Task: estimate the HSE06+D3(BJ) result for NbS2 (R-3m) (+3% uniaxial strain along [1-100]).
Answer: atomic volume 18.7 Å³ per atom

Q: What does r2SCAN+D3(BJ) give for tetragonal SnH₈ (I4̄m2, tetragonal) (P = 1 GPa)?
A: The CBM effective mass is 0.49 mₑ.

Task: estimate the HSE06 result for tetragonal ErLi₂Au₃ (P4/mmm, tetragonal) (remark: not the ground state).
Answer: spin polarization near the Fermi level 1.83 % and largest local spin magnetic moment μ_spin 3.042 Bohr magnetons

Q: What does PBEsol give for CsScTe2 (P63/mmc) (on the lattice of RbScTe2)?
A: The harmonic average of the effective mass of holes over crystal directions is 0.331 mₑ, the G_Hill is 20.56 GPa, the Hill Young's modulus EH is 52.79 GPa, the C11 is 57.43 GPa and the C12 is 27.14 GPa.

Measurements on MoC (phase not stated) find a band gap of 0 eV (a metal, no gap).
Q: What does PBEsol+DMFT give for MoC (F-43m)?
A: The computed band gap is 0.00 eV.

Task: estimate the PBEsol result for Ge7Si (P-4m2) (remark: without LO-TO splitting).
Answer: highest Γ-point phonon frequency 392 cm⁻¹

Task: estimate the r2SCAN result for rhombohedral ordered MnCo₂Sn₀.₇₅Si₀.₂₅ (R3̄m, rhombohedral) (remark: doubtful: the average over energy may be far from the value at the Fermi level itself, and can even change the other way).
Answer: spin polarization near the Fermi level 23.86 %

Q: What does EAM (force field) give for monoclinic Co₄NiCu₅ (Cm, monoclinic) (+2.4% (100) biaxial strain)?
A: The atomic volume is 11.8 Å³ per atom.